Calculated properties

Formula, Case, Method, Remark, Harmonic wavenumber [1/cm], Harmonic band position after H → D exchange [1/cm]
clean Si(111)-2×2 with adatoms, "band of the scissor of SiH2 bonded to two Si (one mode per cell) at the reacting site after the step Si2H6(g) → Si2H5* + H* (at an adatom and the nearest rest atom (bare Si and bare Si)), 1.5 nm² per periodic cell", r2SCAN+rVV10, the product may have lower forms, 909, 659